{"compound": "NaBiF4", "space_group": "R-3m", "method": "r²SCAN", "lattice parameter along the a axis [angstrom]": 4.062, "unit-cell edge length c [angstrom]": 18.66}
{"compound": "MnFePd3Ni3", "space_group": "No. 47", "system": "Pd-site Li (Li_Pd) (next to 4 Mn, 4 Ni and 4 Pd), 16.7% Li", "method": "r²SCAN", "lattice parameter along the a axis [angstrom]": 3.735, "cell parameter along the b axis [angstrom]": 3.699, "unit-cell edge length c [angstrom]": 7.371, "mean dopant–neighbour distance over the 12 closest atoms [angstrom]": 2.668, "relative variation of the volume per atom [%]": -1.258}
{"compound": "BAlNP", "space_group": "No. 160", "method": "GGA-PBEsol", "lattice parameter along the a axis [angstrom]": 3.158, "unit-cell edge length c [angstrom]": 15.89}
{"compound": "β-yttrium disilicate", "space_group": "No. 12", "system": "Si-site Al (Al_Si), 1 in 6", "method": "GGA-PBEsol", "lattice parameter along the a axis [angstrom]": 6.807, "cell parameter along the b axis [angstrom]": 9.079, "unit-cell edge length c [angstrom]": 4.795, "mean dopant–neighbour distance over the 4 closest atoms [angstrom]": 1.753, "relative variation of the volume per atom [%]": 1.599}